{"formula": "γ-InSe (R3m) with 2 % of the Se atoms substituted by P, i.e. 3.4×10²⁰ P per cm³", "case": "bulk, supercell with neutral dopants, site next to 3 In in the lower (−z) half-layer, fixed undoped r2SCAN+rVV10 lattice, Wyckoff site symmetry 3m, spin-orbit coupling omitted", "xc": "r2SCAN on r2SCAN+rVV10 geometries", "remark": "the same calculation in HSE06 missed its lab check; another form is close in energy, and other methods may prefer it", "increase in the optical gap ΔEg,opt (undoped host, rigid bands, equal hole density) [eV]": 0.469, "optical effective mass m*_opt (undoped host, rigid bands, same hole concentration) [m0]": 0.488, "unscreened plasma frequency ħω_p (rigid-band model of the undoped host, same hole density) [eV]": 0.980}
{"formula": "In2O3 (Ia-3) with Ce on 6.25% of the In sites (1.9×10²¹ cm⁻³)", "case": "periodic array of neutral dopants, site beside 6 O, at the undoped r2SCAN lattice, site symmetry 2, no spin-orbit coupling", "xc": "r²SCAN", "remark": "the same calculation in HSE06 missed its lab check; another form is close in energy, and other methods may prefer it; dopant states pin the Fermi level, so the carrier count is an estimate", "BM shift (undoped host, RBA, same electron density n) [eV]": 1.018, "m*_opt (undoped host, rigid bands, same electron concentration) [m0]": 0.356, "unscreened ħω_p (undoped host, rigid bands, same electron concentration) [eV]": 1.61}